Compound  Symmetry  Method  Result
TaCoSi  F-43m  r²SCANh  calculated smallest direct gap 2.41 eV; calculated band gap with SOC 1.77 eV; mass density 10.27 g/cm³; energy above the convex hull of competing phases 54 meV per atom
BiW2Se3SBr2Cl  C2  HSE  calculated smallest direct gap 1.82 eV
RbCa2Th2Ti4VO16  P-1  HSE  calculated smallest direct gap 1.83 eV
Li3NbO4  I-42m  HSE  calculated smallest direct gap 6.98 eV; calculated band gap with SOC 6.96 eV
IrN3F2  Fdd2  HSE  calculated smallest direct gap 2.67 eV
ScRhTe  F-43m  r²SCAN  calculated smallest direct gap 0.84 eV; calculated band gap with SOC 0.77 eV
Na3GaO3  P21/c  r²SCAN  calculated smallest direct gap 3.16 eV
MgZn3TeS3  Pmn21  HSE  calculated smallest direct gap 3.35 eV; calculated band gap with SOC 3.24 eV